Calculated properties

| Compound | Symmetry | Case | Method | Result |
|---|---|---|---|---|
| Ru₂SiGe₃ | P3m1 | - | DFT-PBEsol | N(E) within ~0.2 eV of E_F 0.515 states/eV per atom; ħω_p (directional average) 3.886 eV; unscreened plasma energy in the basal plane 4.242 eV; c-axis unscreened plasma energy 3.053 eV; orientation-averaged ρλ product 14.63 10⁻¹⁶ Ω m²; (ρλ)_ab 12.42 10⁻¹⁶ Ω m² |
| Ge₃C | P4̄m2 | - | optB88-vdW | N(E) within ~0.2 eV of E_F 0.120 states/eV per atom |
| Hf₃NbCN₃ | Amm2 | - | DFT-HSE06 | N(E) within ~0.2 eV of E_F 0.233 states/eV per atom |
| TiVC | R-3m | - | DFT-PBEsol | N(E) within ~0.2 eV of E_F 0.754 states/eV per atom; ħω_p (directional average) 3.036 eV; unscreened plasma energy in the basal plane 3.397 eV; c-axis unscreened plasma energy 2.136 eV; orientation-averaged ρλ product 14.53 10⁻¹⁶ Ω m²; (ρλ)_ab 11.79 10⁻¹⁶ Ω m² |
| A15 V₃Au | Pm3̄n | - | r²SCAN+SOC | N(E) within ~0.2 eV of E_F 1.631 states/eV per atom |
| AuInGa₂ | P4/mmm | - | WC | N(E) within ~0.2 eV of E_F 0.403 states/eV per atom |
| TaTi₃CN₃ | P3m1 | keeping the TaW₃CN₃ lattice | DFT-r2SCAN | N(E) within ~0.2 eV of E_F 0.483 states/eV per atom; DOS spin polarization near E_F 39.79 %; maximum site-projected spin moment 0.315 μ_B |
| Ta₄GaGeC₂ | P6̄m2 | - | WC | N(E) within ~0.2 eV of E_F 0.365 states/eV per atom |
| ScPtPdIn | F4̄3m | - | DFT-PBEsol | N(E) within ~0.2 eV of E_F 0.472 states/eV per atom; ⟨v_F⟩ 6.665 10⁵ m/s |
| SrLaSi4 | I-4m2 | - | DFT-r2SCAN | N(E) within ~0.2 eV of E_F 0.295 states/eV per atom; ħω_p (directional average) 4.087 eV; unscreened plasma energy in the basal plane 4.633 eV; c-axis unscreened plasma energy 2.680 eV; orientation-averaged ρλ product 21.61 10⁻¹⁶ Ω m²; (ρλ)_ab 18.03 10⁻¹⁶ Ω m² |
| Pt₂CoAl₃ | P4/mmm | -1.5% uniaxial strain parallel to [110] | r²SCAN+SOC | N(E) within ~0.2 eV of E_F 0.379 states/eV per atom; strain energy per atom 1.915 meV per atom; uniaxial normal stress (compression negative) -3.010 GPa |
| YNi₃Cu₂ | P6/mmm | (0001) plane strained biaxially by +1.5% | DFT-HSE06 | N(E) within ~0.2 eV of E_F 0.406 states/eV per atom; strain energy per atom 4.678 meV per atom; direction-averaged in-plane stress σ_ip (positive for tension) 3.479 GPa |
| FePt5 | Cmmm | - | SOGGA | N(E) within ~0.2 eV of E_F 1.012 states/eV per atom; DOS spin polarization near E_F -15.46 %; maximum site-projected spin moment 3.194 μ_B |
| γ''-NbNi₃ | - | ε = +1% along [110], all other strain components zero | DFT (LDA) | N(E) within ~0.2 eV of E_F 0.414 states/eV per atom; ⟨v_F⟩ 4.098 10⁵ m/s; strain energy per atom 1.437 meV per atom; uniaxial normal stress (compression negative) 3.888 GPa |
| Hf₄InGaC₂ | P6̄m2 | - | DFT-r2SCAN | N(E) within ~0.2 eV of E_F 0.253 states/eV per atom |
| Pt₃Se₄Te₂ | P3m1 | ε = +1.6% along [112̄0], all other strain components zero | OFR2 | N(E) within ~0.2 eV of E_F 0.320 states/eV per atom |